formula, method, valence offset (film less substrate) [eV], conduction offset (film less substrate) [eV]
Pnma YFeO3(110) on R-3 NiTiO3(10-11), r²SCAN+rVV10 with HSE06 band edges, 0.73, 0.20